First-principles data

Task: estimate the harmonic transition-state theory on r²SCAN+rVV10//rev-vdW-DF2 result for the reaction HI* → H* + I* on Ru(0001) precovered with 0.6 cymene per nm² (1.59 nm² cell, cymene: p-cymene) (remark: the same calculation in rev-vdW-DF2 missed its lab check on clean surfaces' barriers; an adsorbed state may be short-lived; the path may rise further; only an estimate, as no saddle converged).
Answer: log10 of the forward rate constant in s⁻¹ (200 °C) 9.8, log10 of the forward rate constant in s⁻¹ (300 °C) 10.4 and log10 of the forward rate constant in s⁻¹ (400 °C) 10.8